[HSE] gallium vacancy near the interface of Al2SiO5 with the (0001) surface of GaN, 1.5 Å into the GaN from interface 2, the N face, (000-1), of GaN against Al2SiO5, at a site bonded to 4 N (remark: one site in one model; the defect moves or rebonds away from this site; includes a wider rearrangement of the stack; not converged with the cell's size; this method missed its lab check): thermodynamic charge-state transition energy (+3/+2) measured from the valence band top of amorphous Al2SiO5 = 2.32 eV, depth of the (+3/+2) defect level below the conduction band edge of amorphous Al2SiO5 = 3.40 eV